Calculated properties

α-gallium nitride by r2SCAN → magnetic moment 0.0 Bohr magnetons per atom
MnN (manganese mononitride) (#123) by r2SCAN → magnetic moment 0.1 Bohr magnetons per atom
Fe₆NiGaN (#216) by r2SCAN → magnetic moment 1.8 Bohr magnetons per atom
La3NTe3 (P-1) by r2SCAN+rVV10 → magnetic moment 0.0 Bohr magnetons per atom
K₇Sc₁₅S₁₈ (#148) by r2SCAN+rVV10 → magnetic moment 0.0 Bohr magnetons per atom
Cu₃NiTe₈ (#148) by r2SCAN → magnetic moment 0.1 Bohr magnetons per atom
ordered Na₀.₅Li₁.₅Mo₃Se₃S (#146) by r2SCAN+rVV10 → magnetic moment 0.0 Bohr magnetons per atom
NaCa3Dy2Ru6Si6 (P4mm) by r2SCAN (remark: 4f moments left out) → magnetic moment 0.0 Bohr magnetons per atom
orthorhombic dicalcium germanide by r2SCAN → magnetic moment 0.0 Bohr magnetons per atom
Pb₄Mg₂Nb₃SbO₂₀ (#38) by r2SCAN → magnetic moment 0.0 Bohr magnetons per atom
Bi₄Ti₃O₁₂ (bismuth titanate) (#9) by HSE06 → magnetic moment 0.0 Bohr magnetons per atom
Li₂BaGeS₄ (#121) by r2SCAN → magnetic moment 0.0 Bohr magnetons per atom